DFT results

When Sr3Pd2Ge4 (space group C2/m, no. 12) is calculated with PBEsol, the density of states within about 0.2 eV of the Fermi level is 0.444 states/eV per atom, the shear modulus (Hill average) is 28.50 GPa, the Young's modulus (Hill average) is 74.01 GPa, the Poisson's ratio (Hill average) is 0.298, the longitudinal speed of sound in a polycrystal is 4.101 km/s and the transverse speed of sound in a polycrystal is 2.199 km/s.
When TiAgCuAl (space group P4mm, no. 99) is calculated with HSE06, the density of states within about 0.2 eV of the Fermi level is 0.427 states/eV per atom and the mean Fermi velocity is 6.341 10⁵ m/s.
When the (10-10) surface of Hf2AlB6 (space group P6/mmm, no. 191) (18.5 Å thick film) is calculated with PBEsol, the density of states within about 0.2 eV of the Fermi level is 0.246 states/eV per atom.
We ran v2-sregTM on PtZn3 (space group I4/mmm, no. 139) and found that its density of states within about 0.2 eV of the Fermi level is 0.231 states/eV per atom and its mean Fermi velocity is 9.799 10⁵ m/s.
We ran r2SCAN+D3(BJ) on BaIr2Sn2 (space group Fddd, no. 70) and found that its density of states within about 0.2 eV of the Fermi level is 0.566 states/eV per atom.
We ran r2SCAN on the (110) surface of Zr2ZnIn (space group P4/mmm, no. 123) (4.3 Å thick film) and found that its density of states within about 0.2 eV of the Fermi level is 1.625 states/eV per atom.
We ran PBEsol on Hf2PdSi2 (space group C2/m, no. 12) and found that its density of states within about 0.2 eV of the Fermi level is 0.401 states/eV per atom, its shear modulus (Hill average) is 85.73 GPa, its Young's modulus (Hill average) is 220.8 GPa, its Poisson's ratio (Hill average) is 0.288, its longitudinal speed of sound in a polycrystal is 5.215 km/s and its transverse speed of sound in a polycrystal is 2.846 km/s.
When the (010) surface of In2Te (space group Cmcm) (6.5 Å film) is calculated with r2SCAN, the density of states within about 0.2 eV of the Fermi level is 0.343 states/eV per atom.
We ran r2SCAN on the (010) surface of HfZr2Ti2N5 (space group Immm) (8.9 Å film) and found that its density of states within about 0.2 eV of the Fermi level is 0.487 states/eV per atom.
When the (001) surface of Ir2Ni (space group Pnma, no. 62) (7.9 Å thick film) is calculated with HSE06, the density of states within about 0.2 eV of the Fermi level is 1.070 states/eV per atom.
We ran HSE06 on the (100) surface of Rh2AsBi (space group P21/c, no. 14) (7.6 Å thick film) and found that its density of states within about 0.2 eV of the Fermi level is 0.413 states/eV per atom.
We ran r2SCAN+SOC on the (100) surface of TiTa2Si2 (space group P4/mbm, no. 127) (13.2 Å thick film) and found that its density of states within about 0.2 eV of the Fermi level is 0.552 states/eV per atom.
We ran r2SCAN on BaRh2Zn (space group R-3m, no. 166) and found that its density of states within about 0.2 eV of the Fermi level is 0.590 states/eV per atom and its mean Fermi velocity is 2.499 10⁵ m/s.
When an atomically thin sheet of Nb3WSe8 (space group Cm, no. 8) (2 ML) is calculated with rVV10, the density of states within about 0.2 eV of the Fermi level is 0.674 states/eV per atom.
We ran r2SCAN+rVV10 on the (11-20) surface of Co3PdNi2 (space group P3m1, no. 156) (7.6 Å thick film) and found that its density of states within about 0.2 eV of the Fermi level is 0.850 states/eV per atom, its spin polarisation near the Fermi level is -63.02 % and its largest spin moment on one atom is 2.151 μB.
When the (0001) surface of Mg2In3 (space group R-3m, no. 166) (12.2 Å thick film) is calculated with LDA, the density of states within about 0.2 eV of the Fermi level is 0.547 states/eV per atom.
When a (100) film of CaPd2Sn (about 8 Å thick (on the ordered crystal's own axes), with Ge for the outermost Sn) is calculated with HSE06, the density of states within about 0.2 eV of the Fermi level is 0.404 states/eV per atom.
We ran optB86b-vdW on the (100) surface of Ti2PdSi2 (space group P4/mbm, no. 127) (6.2 Å thick film) and found that its density of states within about 0.2 eV of the Fermi level is 0.816 states/eV per atom.
We ran HSE06 on the (11-20) surface of Mg4IrRhGe2 (space group P-6m2, no. 187) (10.7 Å thick film) and found that its density of states within about 0.2 eV of the Fermi level is 0.343 states/eV per atom.
We ran r2SCAN+D3(BJ)+SOC on the (11-20) surface of NbAuAl (space group P-6m2) (10.9 Å film) and found that its density of states within about 0.2 eV of the Fermi level is 0.575 states/eV per atom.
We ran HSE06 on the (110) surface of Ti2NbRu3 (space group P4/mmm, no. 123) (8.7 Å thick film) and found that its density of states within about 0.2 eV of the Fermi level is 0.425 states/eV per atom.
When the (010) surface of Pt2AuZn6 (space group C2/m, no. 12) (7.6 Å thick film) is calculated with HSE06, the density of states within about 0.2 eV of the Fermi level is 0.241 states/eV per atom.
We ran HSE06 on the (010) surface of HT-TiPtGe (space group Pnma, no. 62) (5.8 Å thick film) and found that its density of states within about 0.2 eV of the Fermi level is 0.473 states/eV per atom.
When the (11-20) surface of ZrNb3N4 (space group P-6m2) (7.5 Å film) is calculated with vdW-DF3-opt1, the density of states within about 0.2 eV of the Fermi level is 0.694 states/eV per atom.
When NiCu3 (space group I4/mmm, no. 139) is calculated with PBEsol, the density of states within about 0.2 eV of the Fermi level is 0.365 states/eV per atom.
When the (010) surface of Sc5S6 (space group C2/m, no. 12) (10.9 Å thick film) is calculated with HSE06, the density of states within about 0.2 eV of the Fermi level is 0.356 states/eV per atom.
We ran PBEsol on the (100) surface of Mg4Bi2N (space group I4/mmm, no. 139) (4.3 Å thick film) (remark: doubtful) and found that its density of states within about 0.2 eV of the Fermi level is 0.340 states/eV per atom.
When B19′ NiTi is calculated with PBEsol (remark: doubtful: it relaxed to a cell whose proportions differ from the given one's by over 8%), the density of states within about 0.2 eV of the Fermi level is 0.689 states/eV per atom and the mean Fermi velocity is 2.096 10⁵ m/s.
When the (110) surface of Ta4VMo (space group P4/mmm, no. 123) (9.0 Å thick film) is calculated with r2SCAN (remark: doubtful), the density of states within about 0.2 eV of the Fermi level is 1.019 states/eV per atom.
We ran HSE06 on the (110) surface of Hf4ZrC2N3 (space group I4mm) (6.8 Å film) and found that its density of states within about 0.2 eV of the Fermi level is 0.183 states/eV per atom.
We ran LDA on the (100) surface of ε-Ag3Sn (9.6 Å thick film) and found that its density of states within about 0.2 eV of the Fermi level is 0.266 states/eV per atom.
We ran mBEEF on the (11-20) surface of AlBiS2 (space group R-3m, no. 166) (5.2 Å thick film) and found that its density of states within about 0.2 eV of the Fermi level is 0.058 states/eV per atom.